DFT results

hafnium orthosilicate (HfSiO4) (No. 141), iron on the hafnium site (Fe_Hf), net spin 5 μB at charge -1 and 4 μB at charge -2 | DD-r2SCAN (remark: such values missed their lab check) | ΔE_rel at q = -1, initial geometry q = -2 0.98 eV | Huang–Rhys factor S for relaxation in charge state -1 from the geometry of charge state -2 17 | effective mode energy in charge state -1, one-dimensional -1/-2 configuration coordinate 48 meV | ΔE_rel at q = -2, initial geometry q = -1 0.97 eV | Huang–Rhys factor S for relaxation in charge state -2 from the geometry of charge state -1 17 | effective mode energy in charge state -2, one-dimensional -1/-2 configuration coordinate 47 meV